Calculations on a neutral Ga vacancy in GaAl3Sb4 (P-43m) (Ga-rich) with r2SCAN+rVV10 yield an unrelaxed defect formation energy of 3.20 eV. Calculations on a neutral indium monovacancy in SrNiIn4 (Cmcm, No. 63) (4a position, fractional coordinates 0, 0, 0, indium-rich environment) with r²SCAN yield an unrelaxed defect formation energy of 1.08 eV and a change in net magnetisation of 0.0 Bohr magnetons. With r²SCAN, we obtain for a neutral As vacancy in cubic BAs (F-43m) (As-rich) an unrelaxed defect formation energy of 6.13 eV and a change in net magnetisation of 1 Bohr magnetons. With r²SCAN, we obtain for a neutral palladium monovacancy in Sc4MgPd5 (P4/mmm, No. 123) (2h site at (0.5, 0.5, 0.1), Pd-rich conditions) an unrelaxed defect formation energy of 1.96 eV and a change in net magnetisation of 0.0 Bohr magnetons. Calculations on a neutral Ge vacancy in Bi4GeTe7 (P-3m1) (Ge-rich) with r2SCAN+rVV10 yield an unrelaxed defect formation energy of 0.86 eV and a change in net magnetisation of 0.0 Bohr magnetons. With r²SCAN, we obtain for a neutral selenium monovacancy in MgZnSeS (R3m, No. 160) (in the selenium-rich limit) an unrelaxed defect formation energy of 4.65 eV and a change in net magnetisation of 0.0 Bohr magnetons. Calculations on a neutral Tb vacancy in TbAu2In (Fm-3m) (Tb-rich) with r²SCAN yield an unrelaxed defect formation energy of 3.77 eV. With r²SCAN, we obtain for a neutral zinc monovacancy in YZnAsO (P4/nmm, No. 129) (in the zinc-rich limit) an unrelaxed defect formation energy of 1.51 eV and a change in net magnetisation of 0.0 Bohr magnetons. With r²SCAN, we obtain for a neutral Ni vacancy in BaNi2P4 (I4/mmm) (Ni-rich) an unrelaxed defect formation energy of 1.67 eV and a change in net magnetisation of 0.0 Bohr magnetons. With r2SCAN+rVV10, we obtain for a neutral strontium monovacancy in SrMo2O5(SeO3)2 (P-1, No. 2) (in the strontium-rich limit) an unrelaxed defect formation energy of 12.56 eV and a change in net magnetisation of 0.0 Bohr magnetons. Calculations on a neutral oxygen monovacancy in Zr5Sn3O (P63/mcm, No. 193) (in the oxygen-rich limit) with r²SCAN yield an unrelaxed defect formation energy of 5.09 eV and a change in net magnetisation of 0.0 Bohr magnetons. With r²SCAN, we obtain for a neutral cobalt monovacancy in ε-Co3N (in the cobalt-rich limit) an unrelaxed defect formation energy of 0.73 eV and a change in net magnetisation of 1.7 Bohr magnetons. With r2SCAN+rVV10, we obtain for a neutral Te vacancy in tetradymite-type Bi2Te2Se (R-3m) (Te-rich) an unrelaxed defect formation energy of 2.03 eV and a change in net magnetisation of 0.0 Bohr magnetons. With r²SCAN, we obtain for a neutral aluminum monovacancy in TiAuAl (P63/mmc, No. 194) (in the aluminum-rich limit) an unrelaxed defect formation energy of 2.36 eV and a change in net magnetisation of 0.4 Bohr magnetons. Calculations on a neutral tin monovacancy in BaZn2Sn2 (P4/nmm, No. 129) (2b site (0.75, 0.25, 0.5), under Sn-rich conditions) with r²SCAN yield an unrelaxed defect formation energy of 1.05 eV. With r²SCAN, we obtain for a neutral oxygen monovacancy in Ca2V2O7 (C2/m, No. 12) (4i site at (0.39, 0, 0.71), O-rich conditions) an unrelaxed defect formation energy of 5.71 eV. Calculations on a neutral zinc monovacancy in ZnTa2(P2O7)3 (P21/c, No. 14) (in the zinc-rich limit) with r²SCAN yield an unrelaxed defect formation energy of 9.70 eV and a change in net magnetisation of 2 Bohr magnetons. With r²SCAN, we obtain for a neutral palladium monovacancy in YPdSn (Pnma, No. 62) (in the palladium-rich limit) an unrelaxed defect formation energy of 2.18 eV and a change in net magnetisation of 0.0 Bohr magnetons. With r²SCAN, we obtain for a neutral ruthenium monovacancy in LaRu2Ge2 (I4/mmm, No. 139) (in the ruthenium-rich limit) an unrelaxed defect formation energy of 1.78 eV and a change in net magnetisation of 0.0 Bohr magnetons. With r2SCAN+rVV10, we obtain for a neutral scandium monovacancy in Sc4GeTe4 (C2/m, No. 12) (4i site at (0.41, 0, 0.09), Sc-rich conditions) an unrelaxed defect formation energy of 4.86 eV. With r²SCAN, we obtain for a neutral lead monovacancy in ThPb3 (Pm-3m, No. 221) (in the lead-rich limit) an unrelaxed defect formation energy of 0.72 eV. With r²SCAN, we obtain for a neutral copper monovacancy in Cu3Ga2(SeO3)6 (P21/c, No. 14) (Wyckoff position 4e at (0.12, 0.12, 0.37), Cu-rich limit) an unrelaxed defect formation energy of 4.28 eV. With r²SCAN, we obtain for a neutral oxygen monovacancy in Ag2GaAlO4 (P-3m1, No. 164) (2d site at (1/3, 2/3, 0.08), O-rich limit) an unrelaxed defect formation energy of 4.55 eV and a change in net magnetisation of 0.0 Bohr magnetons. With r²SCAN, we obtain for a neutral Fe vacancy in La2Fe2O3S2 (I4/mmm) (Fe-rich) an unrelaxed defect formation energy of 1.42 eV and a change in net magnetisation of 4 Bohr magnetons.